PBEsol run on Al₅C₃N [P6₃mc, hexagonal], biaxially strained by -1% in the (0001) plane finished: total (electronic + ionic) dielectric constant = 14.8
r2SCAN run on Zn2AsN3 [Cmc21] finished: total (electronic + ionic) dielectric constant = 10.8
PBEsol run on rubidium orthovanadate [P4̄3m, cubic] finished: total (electronic + ionic) dielectric constant = 6.3
r2SCAN+D3(BJ) run on Na₂YGaS₄ [I4̄, tetragonal] (remark: doubtful: it relaxed to a cell whose proportions differ from the given one's by over 8%) finished: total (electronic + ionic) dielectric constant = 8.2